[GW (G0W0@r2SCAN)] half-Heusler ScPtSb, start: r²SCAN: calculated band gap = 0.79 eV
[r²SCAN] Sb3AsS6 [Pmc2_1]: crystal density = 4.14 g cm⁻³, E_hull (compound itself excluded from the hull) = 24 meV/atom, energy of cohesion = 3.07 eV/atom
[r²SCAN] Ba2SrO3 (101) [Immm]: specific surface energy = 0.63 J m⁻²
[r2SCAN+rVV10] LuBi(BO3)2 [R-3]: crystal density = 6.94 g cm⁻³, E_hull (compound itself excluded from the hull) = 22 meV/atom, energy of cohesion = 6.38 eV/atom
[RPBE] Zr4Fe4Ge7 (100) [I4/mmm]: E_ads(H) from RPBE = -0.89 eV, OH adsorption energy (RPBE) = -1.95 eV, RPBE adsorption energy of H relative to that of OH = 1.06 eV
[r²SCAN] AgSbTe (010) [Pnma]: specific surface energy = 0.32 J m⁻²
[derived from HSE06+D3, and from the study of doping limits (r2SCAN, against HSE06's band edges)] InAl2N3 [Cmc2_1]: energy span from the hole-doping limit to the electron-doping limit = 3.96 eV
[r²SCAN] keutschite (AgCu2AsS4): shear modulus of elasticity = 25 GPa, elastic modulus (E) = 67 GPa
[r2SCAN+DMFT at 600 K with a fixed double counting, paramagnetic] MnNiAl2 [P4/mmm], double counting: fixed, kelvin: 600: paramagnetic DMFT band gap = 0.0 eV, largest DMFT instantaneous on-site magnetic moment (z component) = 2.75 μ_B
[B3LYP] ScIn7Ga24O48 [Cm]: magnetization M = 0.00 μB per atom
[r2SCAN+rVV10] K2(SeH)Br [P2_1/m]: magnetization M = 0.00 μB per atom
[HSE06] Mg2Ge3O8 [C2/m]: formation energy = -2.06 eV/atom
[r²SCAN] Cu3Au2 [I4/mmm]: crystal density = 13.94 g cm⁻³, E_hull (compound itself excluded from the hull) = 24 meV/atom, energy of cohesion = 3.71 eV/atom, Fermi-level density of states = 0.29 per eV per atom
[the study of doping limits (r2SCAN, against HSE06's band edges)] chalcopyrite lithium selenoindate: n-type dopability limit below the conduction-band minimum (CBM) = -0.158 eV, p-type dopability limit above the valence band edge = 0.54 eV
[r²SCAN] Zn2SnO4 [P4122]: mean atomic volume = 11.6 Å³ per atom
[r²SCAN] Zr3RuO [Cmcm], Cl in an interstitial position (remark: with one O atom pushed out of its site, with the framework broken): single-atom chlorine binding energy in the host = -0.83 eV